DFT results

1. Mg2PbGeP4 (I-4): GGA-PBEsol lowest optical phonon frequency at Γ (imaginary shown as negative) 72.88 1/cm
2. PdIn2F6 (No. 225): SevenNet-l3i5 (machine-learned potential) lowest optical phonon frequency at Γ (imaginary shown as negative) -127.1 1/cm
3. In2BiSbSe4 (P2/m), -0.8% biaxial strain in the (001) plane: GGA-PBEsol lowest optical phonon frequency at Γ (imaginary shown as negative) 40.51 1/cm
4. PtCu2 (No. 164): PBEsol+SOC lowest optical phonon frequency at Γ (imaginary shown as negative) 82.56 1/cm
5. NiAu (No. 129), at 6 GPa: GGA-PBEsol lowest optical phonon frequency at Γ (imaginary shown as negative) 87.24 1/cm
6. RuNi2Cu (No. 187), +0.5% biaxial strain in the (11-20) plane: GGA-PBEsol lowest optical phonon frequency at Γ (imaginary shown as negative) 96.09 1/cm
7. ScV2Al4 (No. 139): HSE lowest optical phonon frequency at Γ (imaginary shown as negative) 163.9 1/cm
8. Li3BN2 (P42/mnm), at 15 GPa: PET-OMat-S (machine-learned potential) lowest optical phonon frequency at Γ (imaginary shown as negative) 85.29 1/cm